Simulation summary

| Compound | System | Method | Remark | ΔG of adsorption at 200 °C and a pressure of 10 Pa, harmonic adsorbate model [eV] | ΔG of adsorption at 300 °C and a pressure of 10 Pa, harmonic adsorbate model [eV] | ΔG of adsorption at 400 °C and a pressure of 10 Pa, harmonic adsorbate model [eV] |
|---|---|---|---|---|---|---|
| Hacac(ads) on Mo(321) | Hacac: acetylacetone (enol) | optB88-vdW//rev-vdW-DF2 | the same calculation in rev-vdW-DF2 missed its lab check on binding energies | -1.47 | -1.18 | -0.89 |